Simulation summary

Crystal; Case; Method; Remark; Result
nitrogen-doped SiGe (F-43m) with a dopant concentration of 8.7×10²⁰ atoms/cm³ (3.7% of the germanium replaced); ordered alloy, periodic array of neutral dopants, at the undoped r2SCAN lattice, site symmetry 3m, no spin-orbit coupling; LAK on r2SCAN geometries; "not checked against measurements; another form is close in energy, and other methods may prefer it"; "ΔEV on doping (host-core aligned) -0.043 eV; unfolded spectral weight of the valence band maximum 88 %; fraction of the valence band edge state on nitrogen 1.7 %; minority-minus-majority spin splitting of the valence band maximum (VBM) 0.000 eV"
2H-MoSe2 (P63/mmc) with Ta on 12.5% of the Mo sites (2.0×10²¹ cm⁻³); bulk layered crystal, periodic array of neutral dopants, at the undoped r2SCAN+rVV10 lattice, no spin-orbit coupling; HSE06 on r2SCAN+rVV10 geometries; not checked against measurements; "ΔEV on doping (host-core aligned) 0.248 eV; unfolded spectral weight of the valence band maximum 88 %; fraction of the valence band edge state on tantalum 8.6 %; minority-minus-majority spin splitting of the valence band maximum (VBM) 0.148 eV; shift of the conduction band minimum on doping, referenced to the host atomic cores 0.100 eV; band-unfolding weight of the CBM state 93 %"
In2O3 (Ia-3) doped on In sites at an atomic ratio Sb/(Sb + In) = 6.25% (1.9×10²¹ cm⁻³); periodic array of neutral dopants, site beside 6 O, at the undoped r2SCAN lattice, no spin-orbit coupling; HSE06 on r2SCAN geometries; not checked against measurements; "ΔEV on doping (host-core aligned) -0.068 eV; unfolded spectral weight of the valence band maximum 95 %; fraction of the valence band edge state on antimony 0.3 %"
P63mc phase of ZnO incorporating 1.2×10²¹ Lu atoms per cm³ in place of 2.78% of its Zn atoms; periodic array of neutral dopants, at the undoped r2SCAN lattice, no spin-orbit coupling; r2SCAN meta-GGA; not checked against measurements; "ΔEV on doping (host-core aligned) -0.024 eV; unfolded spectral weight of the valence band maximum 90 %; fraction of the valence band edge state on lutetium 0.1 %; shift of the conduction band minimum on doping, referenced to the host atomic cores -0.003 eV; band-unfolding weight of the CBM state 99 %; projection of the CBM state onto Lu 2.0 %"
InGaZnO4 (R3m) with F on 6.25% of the O sites (3.1×10²¹ cm⁻³); crystal with Ga and Zn in separate layers, periodic array of neutral dopants, site beside 1 Ga and 3 Zn, at the undoped r2SCAN lattice, site symmetry 3m, no spin-orbit coupling; LAK on r2SCAN geometries; "not checked against measurements; another form is close in energy, and other methods may prefer it"; "ΔEV on doping (host-core aligned) -0.278 eV; unfolded spectral weight of the valence band maximum 71 %; fraction of the valence band edge state on fluorine 0.9 %; shift of the conduction band minimum on doping, referenced to the host atomic cores -0.176 eV; band-unfolding weight of the CBM state 98 %; projection of the CBM state onto F 0.9 %"
Si3Ge (P-4m2) with Bi on 0.694% of the Si sites (2.5×10²⁰ cm⁻³); ordered alloy, periodic array of neutral dopants, site beside 2 Si and 2 Ge, at the undoped r2SCAN lattice, site symmetry mm2, no spin-orbit coupling; r2SCAN meta-GGA; "not checked against measurements; another form is close in energy, and other methods may prefer it"; "ΔEV on doping (host-core aligned) -0.010 eV; unfolded spectral weight of the valence band maximum 99 %; fraction of the valence band edge state on bismuth 0.7 %; shift of the conduction band minimum on doping, referenced to the host atomic cores -0.019 eV; band-unfolding weight of the CBM state 99 %; projection of the CBM state onto Bi 0.7 %"
4H-SiC (P63mc) with B on 1.56% of the Si sites (7.6×10²⁰ cm⁻³); periodic array of neutral dopants, site beside 4 C (hexagonal), at the undoped r2SCAN lattice, site symmetry 3m, no spin-orbit coupling; TASK on r2SCAN geometries; "not checked against measurements; another form is close in energy, and other methods may prefer it"; "ΔEV on doping (host-core aligned) 0.105 eV; unfolded spectral weight of the valence band maximum 94 %; fraction of the valence band edge state on boron 1.1 %; shift of the conduction band minimum on doping, referenced to the host atomic cores 0.064 eV; band-unfolding weight of the CBM state 99 %; projection of the CBM state onto B 0.1 %"
bismuth-doped SiGe (F-43m) with a dopant concentration of 2.2×10²⁰ atoms/cm³ (0.926% of the germanium replaced); ordered alloy, periodic array of neutral dopants, at the undoped r2SCAN lattice, no spin-orbit coupling; LAK on r2SCAN geometries; not checked against measurements; "ΔEV on doping (host-core aligned) -0.010 eV; unfolded spectral weight of the valence band maximum 100 %; fraction of the valence band edge state on bismuth 0.6 %; shift of the conduction band minimum on doping, referenced to the host atomic cores -0.034 eV; band-unfolding weight of the CBM state 96 %; projection of the CBM state onto Bi 2.7 %"
bismuth-doped SiGe (F-43m) with a dopant concentration of 7.3×10²⁰ atoms/cm³ (3.12% of the germanium replaced); ordered alloy, periodic array of neutral dopants, at the undoped r2SCAN lattice, no spin-orbit coupling; TASK on r2SCAN geometries; not checked against measurements; "ΔEV on doping (host-core aligned) -0.029 eV; unfolded spectral weight of the valence band maximum 99 %; fraction of the valence band edge state on bismuth 2.5 %; shift of the conduction band minimum on doping, referenced to the host atomic cores -0.119 eV; band-unfolding weight of the CBM state 84 %; projection of the CBM state onto Bi 6.9 %"
InGaZnO4 (R3m) with Al on 11.1% of the In sites (1.4×10²¹ cm⁻³); crystal with Ga and Zn in separate layers, periodic array of neutral dopants, at the undoped r2SCAN lattice, no spin-orbit coupling; LAK on r2SCAN geometries; not checked against measurements; "ΔEV on doping (host-core aligned) 0.013 eV; unfolded spectral weight of the valence band maximum 98 %; fraction of the valence band edge state on aluminum 0.0 %; shift of the conduction band minimum on doping, referenced to the host atomic cores 0.015 eV; band-unfolding weight of the CBM state 100 %; projection of the CBM state onto Al 1.1 %"
2H-MoTe2 (P63/mmc) with Ta on 12.5% of the Mo sites (1.6×10²¹ cm⁻³); bulk layered crystal, periodic array of neutral dopants, at the undoped r2SCAN+rVV10 lattice, no spin-orbit coupling; TASK on r2SCAN+rVV10 geometries; not checked against measurements; "ΔEV on doping (host-core aligned) 0.151 eV; unfolded spectral weight of the valence band maximum 91 %; fraction of the valence band edge state on tantalum 8.3 %; minority-minus-majority spin splitting of the valence band maximum (VBM) 0.046 eV; shift of the conduction band minimum on doping, referenced to the host atomic cores 0.084 eV; band-unfolding weight of the CBM state 91 %"
antimony-doped SiGe (F-43m) with a dopant concentration of 8.7×10²⁰ atoms/cm³ (3.7% of the germanium replaced); ordered alloy, periodic array of neutral dopants, at the undoped r2SCAN lattice, no spin-orbit coupling; HSE06 on r2SCAN geometries; not checked against measurements; "ΔEV on doping (host-core aligned) -0.049 eV; unfolded spectral weight of the valence band maximum 100 %; fraction of the valence band edge state on antimony 2.9 %; shift of the conduction band minimum on doping, referenced to the host atomic cores -0.088 eV; band-unfolding weight of the CBM state 99 %; projection of the CBM state onto Sb 4.8 %"
InP (F-43m) with C on 3.12% of the P sites (6.1×10²⁰ cm⁻³); periodic array of neutral dopants, at the undoped r2SCAN+rVV10 lattice, no spin-orbit coupling; TASK on r2SCAN geometries; not checked against measurements; "ΔEV on doping (host-core aligned) 0.052 eV; unfolded spectral weight of the valence band maximum 99 %; fraction of the valence band edge state on carbon 2.9 %; shift of the conduction band minimum on doping, referenced to the host atomic cores -0.107 eV; band-unfolding weight of the CBM state 91 %; projection of the CBM state onto C 3.6 %"
heavily arsenic-doped germanium (Fd-3m, 3.12% of sites substituted, 1.4×10²¹ cm⁻³); periodic array of neutral dopants, at the undoped r2SCAN lattice, no spin-orbit coupling, conduction band edge taken at L; HSE06 on r2SCAN geometries; not checked against measurements; "ΔEV on doping (host-core aligned) -0.100 eV; unfolded spectral weight of the valence band maximum 98 %; fraction of the valence band edge state on arsenic 2.6 %; shift of the conduction band minimum on doping, referenced to the host atomic cores -0.143 eV; band-unfolding weight of the CBM state 98 %; projection of the CBM state onto As 3.5 %"
tin-doped InAs (F-43m) with a dopant concentration of 6.6×10²⁰ atoms/cm³ (3.7% of the indium replaced); periodic array of neutral dopants, at the undoped r2SCAN+rVV10 lattice, no spin-orbit coupling; HSE06 on r2SCAN geometries; not checked against measurements; "ΔEV on doping (host-core aligned) -0.046 eV; unfolded spectral weight of the valence band maximum 99 %; fraction of the valence band edge state on tin 0.6 %; shift of the conduction band minimum on doping, referenced to the host atomic cores -0.160 eV; band-unfolding weight of the CBM state 95 %; projection of the CBM state onto Sn 4.4 %"
InGaZnO4 (R3m) with Ge on 6.25% of the Ga sites (7.7×10²⁰ cm⁻³); crystal with Ga and Zn in separate layers, periodic array of neutral dopants, at the undoped r2SCAN lattice, no spin-orbit coupling; LAK on r2SCAN geometries; not checked against measurements; "ΔEV on doping (host-core aligned) -0.031 eV; unfolded spectral weight of the valence band maximum 97 %; fraction of the valence band edge state on germanium 0.0 %; shift of the conduction band minimum on doping, referenced to the host atomic cores -0.077 eV; band-unfolding weight of the CBM state 99 %; projection of the CBM state onto Ge 2.1 %"